{"formula": "half-Heusler AuLiSb", "case": "197Au Mössbauer effect", "xc": "r²SCAN", "Au Mössbauer ΔE_Q [mm/s]": 0.00}
{"formula": "ZnAuPd2", "sg": "Fm-3m, cubic", "case": "197Au Mössbauer effect", "xc": "r²SCAN", "Au Mössbauer ΔE_Q [mm/s]": 0.00}